## wurtzite AlN with Zn on 33.3% of the cation sites and Ta on 16.7% of the cation sites, stress-free, one quasi-random Al24Zn16Ta8N48 cell
r²SCAN+rVV10 results
density: 5.788 g/cm³
effective polar phonon frequency (perpendicular to c): 557 cm-1
effective polar phonon frequency (along c): 305 cm-1

## alpha-quartz SiO2 (P3221), interstitial Fe, net spin 3 μB at charge -1 and 2 μB at charge -2, in a metastable form at charge -1
HISS results
remark: such values missed their lab check
emission width at 0 K (hole capture at charge -2): 0.54 eV

## Al(CH₃)F₂ adsorbate on the Al/Ni-terminated NiAl(110) facet
rev-vdW-DF2 results
zero-point energy change on adsorption: 0.02 eV
net Bader charge on the adsorbate: -0.35 e
work function change on adsorption (one adsorbate per 0.94 nm²): -0.06 eV
highest harmonic wavenumber of the adsorbate: 3015 cm-1

## amorphous oxide with a metal composition of In:Ga:Zn = 1:3:2, O atom (bonded to 2 Ga and 2 Zn at 1.85 to 2.42 Å), defect-free, quenched sample 3
LAK on r²SCAN geometries results
remark: such values missed their lab check; a learned potential made the glass
quadrupole coupling C_Q of ¹⁷O: 4.26 MHz

## the gas-phase ion-pair formation e⁻ + TaO(NH2)3 → TaO(NH2)2⁺ + NH2⁻ + e⁻
PBE0-D3(BJ)//ωB97X-D3(BJ) results
remark: not checked against measurements
thermochemical threshold energy at 0 K: 10.88 eV

## reaction Ti(N(CH3)2)3(NH2)(Cp)* → Ti(N(CH3)2)2(NH2)(Cp)* + N(CH3)2* on N/Ti-terminated TiN(100)
rev-vdW-DF2 results
Ti-N distance in the transition state (breaking bond): 2.72 Å
magnitude of the transition state's imaginary frequency (rigid slab): 110 cm-1
net Bader charge on the adsorbate in the transition state: -0.70 e
zero-point correction to the forward barrier: -0.12 eV

## diamond cubic Si (Fd-3m), interstitial Ge, net spin 1 μB at charge +1 and 0 μB at charge 0, in a metastable form at charge 0
DD-r²SCAN results
remark: one charge is never the lowest (negative U); one vibration describes it poorly; from an extrapolated curve; such values missed their lab check
Huang Rhys factor (charge 0, from the geometry of charge +1): 27

## bare (0001)-oriented cobalt surface, C atom (bonded to H, C and N, and to Co of the surface; one of 2 alike) of intact adsorbed pyrrole, coverage 1.19 per nm²
r²SCAN ΔSCF on r²SCAN+rVV10 geometries results
remark: not checked against measurements
core-level C 1s binding-energy shift (relative to C bonded to H, N and C in gaseous pyrrole, after adding the adsorbate-free surface's work function): -0.47 eV
initial-state part of the C 1s shift (relative to C bonded to H, N and C in gaseous pyrrole, after adding the adsorbate-free surface's work function): 2.65 eV
final-state (screening) part of the C 1s shift (relative to C bonded to H, N and C in gaseous pyrrole, after adding the adsorbate-free surface's work function): -3.12 eV

## amorphous TiO2 with 4.1 OH per nm², bis(ethylcyclopentadienyl)ruthenium adsorbed on a full inhibitor layer of acetic acid (bound by AcOH + OH* → C2H3O2* + H2O; 4.1 per nm²), less one molecule per cell,, 1.46 nm² cell
transition-state theory on rev-vdW-DF2//r²SCAN+rVV10 results
remark: not checked against measurements; one patch of a glass that a learned potential made; with estimated vibrations
Arrhenius activation energy of molecular desorption (250 °C): 0.89 eV
log10 of the rate constant of molecular desorption in s⁻¹ (150 °C): 7.6
log10 of the rate constant of molecular desorption in s⁻¹ (250 °C): 9.6
log10 of the rate constant of molecular desorption in s⁻¹ (350 °C): 11.0

## 1,3-CHD(ads) on Ir(111), chd: 1,3-cyclohexadiene
detailed balance with unit sticking on r²SCAN+rVV10//rev-vdW-DF2 results
remark: the same calculation in rev-vdW-DF2 missed its lab check on binding energies
log10 of the desorption rate constant in s⁻¹ (200 °C): -12.5
log10 of the desorption rate constant in s⁻¹ (300 °C): -7.1
log10 of the desorption rate constant in s⁻¹ (400 °C): -3.3

## the gas-phase reaction GeH3(NCO) → GeH2 + HNCO
ωB97M(2)//PBE0-D3(BJ) results
remark: not checked against measurements
reaction enthalpy at 298 K: 190.8 kJ/mol

## sinoite (Si₂N₂O), V_{Si}, charge +1, spin 1/2, about C1 symmetry, nucleus: Si with 1 O at 1.62 Å and 3 N at 1.72 to 1.73 Å, 3.42 Å from the atom with the most spin
DD-PBE0 on HSE06 geometries results
remark: the state is in doubt; the isotropic part lacks core polarization
isotropic ²⁹Si hyperfine coupling a: 6.84 MHz
axial ²⁹Si hyperfine coupling b (A∥ = a + 2b): -0.28 MHz

## the reaction Al(N(CH3)2)I2* → Al(N(CH3)2)I* + I* on Al/Sc-terminated Al3Sc(111)
harmonic transition-state theory on r²SCAN+rVV10//rev-vdW-DF2 results
remark: the same calculation in rev-vdW-DF2 missed its lab check on barriers
log10 of the forward rate constant in s⁻¹ (200 °C): 10.8
log10 of the forward rate constant in s⁻¹ (300 °C): 11.1
log10 of the forward rate constant in s⁻¹ (400 °C): 11.3
log10 of the backward rate constant in s⁻¹ (300 °C, per site at unit coverages): 9.6
log10 of the reaction probability per collision from the gas (300 °C): 0.0

## orthorhombic GeAsSe (#52), Niᵢ
DD-RSH-CAM results
distance from the Ni atom to its nearest neighbour, Se (charge +2): 2.47 Å
distance from the Ni atom to its nearest neighbour, As (charge +1): 2.40 Å

## cubic Li₂CdSn (#225), r2SCAN structure
PBEsol + Boltzmann transport with a constant mean free path results
remark: not checked against measurements; the lattice has imaginary phonons at 295 K in one or more functionals
transverse orbital magnetoresistance Δρ/ρ (averaged over three axes, with field times mean free path at 100 T nm): 1.2 %
transverse orbital magnetoresistance Δρ/ρ (averaged over three axes, with field times mean free path at 1000 T nm): 38 %
longitudinal orbital magnetoresistance Δρ/ρ (averaged over three axes, with field times mean free path at 100 T nm): 0.88 %
longitudinal orbital magnetoresistance Δρ/ρ (averaged over three axes, with field times mean free path at 1000 T nm): 17 %

## O at the Σ13 (510)[001] symmetric tilt grain boundary in fcc Cu, one solute atom per 0.98 nm²
r²SCAN results
remark: only its sign was checked against measurements
Rice-Wang change in the work of separation per solute atom (negative if embrittling) (solute at its most stable site on either fracture surface): -0.94 eV
change in the work of separation per area (solute at its most stable site on either fracture surface): -0.15 J/m²

## monoclinic HfO₂(010) sandwiched between TiN(001) electrodes with an excess of 7.5 O atoms/nm², Hf atom (bonded to 1 F at 2.02 Å and 5 O at 2.02 to 2.19 Å; bonded to the added F; 3.1 Å into the monoclinic HfO2(010) from the electrode's outer plane) at F on O's site (1.6 Å into the monoclinic HfO2(010) from the electrode's outer plane) in a stack
r²SCAN ΔSCF results
remark: atoms' shifts narrowly missed their lab check; one small model of the interface; the shift's zero is unsure by a few tenths of an eV; the frozen core made Hf's shifts 21% too large in test molecules
core-level Hf 4f binding-energy shift (relative to the mean line 3 to 5.5 Å from the metal in the monoclinic HfO2(010) without the defect): 0.25 eV

## MeSO3H adsorbed on hydroxylated monoclinic HfO2(-111), with 2.3 terminal OH and 2.3 bridging OH per nm², coverage 0.76 per nm², reacted: split into CH3SO3 (on Hf) and H (on O), 1 O-H bond opened
HSE06-D3//r²SCAN+rVV10 results
remark: not checked against measurements; other products may be lower
reactive adsorption energy from the gas (negative if exothermic): -2.62 eV

## the gas-phase dissociative ionization e⁻ + GeH2Me → GeH2⁺ (as loosely held pieces) + CH3 + 2 e⁻
r²SCAN-D4//ωB97X-D3(BJ) results
remark: not checked against measurements
thermochemical threshold energy at 0 K: 11.09 eV

## deposition of solid Mo from gaseous Mo(CH₂CHCH₂)₄ and N₂H₄ by Mo(CH₂CHCH₂)₄ + 6 N₂H₄ → Mo + 12 HCN + 16 H₂, with all other species gaseous
CCSD(T) with measured sublimation enthalpies results
reaction enthalpy at 298 K: 6.96 eV

## amorphous Si₃N₄ film surface with NH₂ and NH site densities of 4.3 and 4.3 nm⁻², respectively, reaction NH2* + FC6H4NH2 → C6H5FN* + NH3, 1.16 nm² cell
optB88-vdW//r²SCAN+rVV10 results
remark: not checked against measurements; its edge-sharing tetrahedra may be unusually reactive; one patch of a glass that a learned potential made; the slab has a lower form
reaction energy (from the separated reactants to the adsorbed products): -0.87 eV
reaction energy (from the separated reactants to the separated products): -0.33 eV
desorption energy of the gaseous product: 0.54 eV

## V_O-2H complex in a-InGaZnO with In:Ga:Zn = 1:4:1, mean over sites
DD-PBE0 results
remark: a learned potential made the glass; not checked against measurements
transition level below conduction band (+2/0): 0.31 eV
transition level below conduction band (+2/0, after any downhill hop at each charge): 0.37 eV

## elementary step CH₃C(CH)OH* + * → CH₂C(CH)OH* + H* on Rh(111)
harmonic transition-state theory on r²SCAN+rVV10//rev-vdW-DF2 results
remark: the same calculation in rev-vdW-DF2 missed its lab check on barriers; the slab's lower magnetic state isn't used
log10 of the forward rate constant in s⁻¹ (200 °C): 7.7
log10 of the forward rate constant in s⁻¹ (300 °C): 8.6
log10 of the forward rate constant in s⁻¹ (400 °C): 9.3
log10 of the backward rate constant in s⁻¹ (300 °C, per site at unit coverages): 5.9

## orthorhombic antipolar ZrO₂ (space group No. 61, Pbca) containing nickel on 3.12% of its cation sites and charge-balancing oxygen vacancies on 1.56% of its O sites, stress-free, one quasi-random Zr31NiO63 cell
GGA-PBEsol results
remark: not checked against measurements
energy relative to the polar Pca21 phase: -2.4 meV per formula unit